Calculated properties

SrF2(111), reaction Sr(NH2)* + F* → Sr vacancy + SrF(NH2)(g) at a top Sr atom (originally bonded to 7 F), 1.29 nm² cell by rev-vdW-DF2//r²SCAN+rVV10 (remark: not checked against measurements) -> energy change on desorption of the etch product 5.88 eV
a-InGaZnO (In:Ga:Zn = 10:1:1), H atom (neighbours Zn at 1.78 Å (which has 5 O), In at 1.92 Å (6 O); nearest O at 2.50 and 2.57 Å) at interstitial H (charge -1; as H on metal; nearest metals Zn at 1.8 Å, In at 1.9 Å, In at 2.9 Å, In at 3.3 Å and In at 3.4 Å) by HSE06 on r²SCAN geometries (remark: such values missed their lab check, which had only other elements; a learned potential made the glass; the structure isn't a minimum in HSE06; usually not the lowest form at this charge) -> nuclear quadrupole coupling constant C_Q of ²H 0.040 MHz, ηQ 0.56
bare Mo(110), surface Mo atom (bonded to 10 Mo, and to N of the adsorbate; 0.1 Å above the adsorbate-free surface's top heavy atom) beside intact adsorbed HNEtMe, coverage 0.89 per nm² by r²SCAN on r²SCAN+rVV10 geometries -> ground-state QTAIM charge of Mo 0.20 e, Bader charge of Mo with the core hole (hole charge included) -0.24 e
gas-phase protolysis Pt(CH3)2(cod) + CH3CH2OH → Pt(CH3CH2O)(CH3)(cod) + CH4, cod: 1,5-cyclooctadiene by ωB97M-V//ωB97X-D3(BJ) -> ratio of the Eckart tunneling-corrected to the uncorrected rate constant for the highest TS at 100 °C 4.6, ratio of the Eckart tunneling-corrected to the uncorrected rate constant for the highest TS at 200 °C 2.3, ratio of the Eckart tunneling-corrected to the uncorrected rate constant for the highest TS at 300 °C 1.7, ratio of the Eckart tunneling-corrected to the uncorrected rate constant for the highest TS at 400 °C 1.5
Ge(100)(2×1) with two F atoms per dimer (one on each Ge), etch step (*Ge)GeF3 + H2O(g) → *GeH + GeF3(OH)(g) (H2O breaking the last Ge-Ge back bond; once the site has reacted with 2 F2), 1.28 nm² cell by RPBE//r²SCAN+rVV10 (remark: r2SCAN+rVV10 missed its lab check on barriers; a barrierless path may exist; a higher saddle may lie on the way; other bonds change too; the saddle covers only a later part of the step) -> activation barrier relative to the adsorbed reactants 0.83 eV, transition-state energy relative to the separated reactants 0.46 eV
HfZrO4 [Pc, monoclinic], La_{Zr}–F_{O} pair, polar orthorhombic phase, Hf and Zr in alternate (001) planes, charge +1, spin 1/2, on the O site with 2 Hf and 1 Zr at a mean 2.11 Å, about C1 symmetry, nucleus: O with 1 O at 2.07 Å, 2 Hf at 2.20 to 2.33 Å and 2 Zr at 2.21 to 2.26 Å, 2.07 Å from the atom with the most spin by r²SCAN on HSE06 geometries (remark: a lower, rearranged state exists) -> quadrupolar coupling constant χ of oxygen-17 -5.95 MHz, ∫(ρ↑ − ρ↓) dV over the atom's Voronoi cell 0.383 electrons
α-Ga2O3 (R-3c) with Sn on 1.56% of the Ga sites (6.5×10²⁰ cm⁻³), periodic array of neutral dopants, at the undoped r2SCAN lattice, no spin-orbit coupling by LAK on r²SCAN geometries (remark: the same calculation in HSE06 missed its lab check) -> theoretical doping-induced change in the separation of the host-like conduction and valence band edges -0.038 eV
Re diffusion in the Ru bulk by RPBE (remark: the same calculation in r2SCAN missed its lab check) -> excess energy of Re on a substitutional site over the most favorable Re configuration there 0.00 eV, E(Re_Ru + V_Ru pair) − E(most stable Re state there) 2.67 eV
Si36O75H6 model of amorphous SiO2 with a 1:6 OH-to-Si ratio, reaction Si-O + CH3OH → Si-OCH3 + H-O of one molecule with one Si-O bond, at one 1.62 Å bond picked as typical, with the attacked Si bonded to 4 O, and the leaving O to 2 Si at an angle of 128° to the bond by PBE0-D3(BJ) on r²SCAN+rVV10 geometries (remark: the glass is a bond-switching model; the highest of 2 saddles; a higher saddle may lie on the way) -> theoretical gamma-point energy gap of the simulation cell at the TS geometry 7.16 eV
monoclinic HfO2, W_{Hf}–C_{O} pair, charge +1, spin 1/2, on the O site with 4 Hf at a mean 2.20 Å, about C1 symmetry, nucleus: C with 1 W at 1.91 Å and 3 Hf at 2.33 to 2.44 Å, part of the defect and with the most spin by HSE (remark: this charge is never the stable one) -> A_iso(¹³C) 38.3 MHz, dipolar part of the ¹³C hyperfine interaction, (A∥ − A_iso)/2 55.7 MHz, ∫(ρ↑ − ρ↓) dV over the atom's Voronoi cell 0.686 electrons, s-projected spin magnetization within the atom's PAW sphere 0.017 electrons, l = 1 component of the spin population in the atom's PAW sphere 0.344 electrons
bare TiN(100), one impact of a neutral 50 eV Ar atom, incident along the normal, aimed at a point 0.1 Å from the middle of the widest gap between the top atoms, on a line that passes 1.40 Å from N at the top and 1.58 Å from N at the top, slab at 0 K, at the moment of the greatest force on the projectile by RPBE on r²SCAN geometries (remark: not checked against measurements; one trajectory, not a mean) -> potential energy V (zero for the slab at rest with the projectile far away) 21.39 eV
Si diffusion along the Σ11 (113)[1-10] symmetric tilt grain boundary in fcc Al by GGA-PBEsol (remark: the same calculation in r2SCAN missed its lab check) -> energy change on segregation from the lowest-energy site in bulk Al (negative if energetically favourable) -0.11 eV
amorphous SiO2 with 4.1 OH per nm², surface O atom (bonded to Si, and to Si of the adsorbate; 0.3 Å below the adsorbate-free surface's top heavy atom; one of 2 alike) beside the adsorbed product of the step O-H* + O-SiH2Me* → (O)2SiHMe* + H2 (earlier: SiH3Me binds at O-H and loses H as H2), coverage 0.69 per nm² by r²SCAN ΔSCF on r²SCAN+rVV10 geometries (remark: its lab check passed, but had no case like this; one small patch, and a learned potential made the glass; the surface is metastable, as it has a lower form; the product may have lower forms) -> O 1s core-level binding energy (CLBE, from the surface's pre-adsorption vacuum level, aligned to one measured peak) 538.19 eV, O 1s chemical shift referenced to the substrate's own O 1s line -0.02 eV, initial-state part of BE(O 1s) − BE(substrate O 1s) -0.14 eV, final-state term of ΔEB(O 1s) relative to the substrate peak 0.12 eV
monoclinic ZrO2 [P21/c, monoclinic], Ag_{Zr}, net spin 1 μB at charge -2 and 0 μB at charge -3 by HSE -> configuration coordinate displacement ΔQ for the -2/-3 transition 4.84 amu^½ Å, largest single-atom relaxation between charge states -2 and -3 0.43 Å
H–Si(100)(2×1) with one Si–H bond per dimer atom, band of the antisymmetric deformation of CH3 bonded to C (mixed with the antisymmetric deformation of CH3 bonded to O; 4 modes per cell) at the reacting site after the step Si-H* + Hf(MeCp)2Me(OMe) → Si-Hf(MeCp)2(OMe)* + CH4, 1.2 nm² cell by rev-vdW-DF2 (remark: not checked against measurements; the product may have lower forms) -> IIR per cell (E ⊥ surface) 11 km/mol
Si(001)–SiO2 interface, O atom (bonded to 2 Si at 1.64 Å with an angle of 145°; 5.0 Å from the defect's centre; 0.7 Å into the Si from the interface) at P on Si's site with added H (charge 0; 3.2 Å into the Si from the interface) in a stack by r²SCAN ΔSCF on HSE06 geometries (remark: atoms' shifts narrowly missed their lab check; one small model of the interface) -> change in the same atom's O 1s binding energy on introducing the defect 0.02 eV